Calculated properties

compound	symmetry	theory	shear modulus [GPa]	Young's modulus [GPa]	measured
PbZr2O6	P21/c	DFT (r2SCAN)	63	167	-
BiSc3(BO3)4	R32	DFT (r2SCAN)	56	151	-
beta-MnS	-	r2SCAN+rVV10	17	47	-
O8Te2Zr	No. 15	DFT (r2SCAN)	89	223	-
BaMgSi	No. 129	DFT (PBEsol)	25	61	-
Ag2F8Sn	No. 12	DFT (r2SCAN)	14	37	-
LaNiSn	No. 62	DFT (r2SCAN)	33	84	-
ScTaC2	P63/mmc	DFT (r2SCAN)	158	388	-
C4CaHg	No. 191	r2SCAN+rVV10	72	176	-
B6Ca	No. 221	r2SCAN+rVV10	92	232	Young's modulus = 451 GPa (298 K)
Ge2Re2W5	No. 139	DFT (r2SCAN)	156	395	-
Au3Ca2CuSi4Y2	No. 164	DFT (r2SCAN)	46	116	-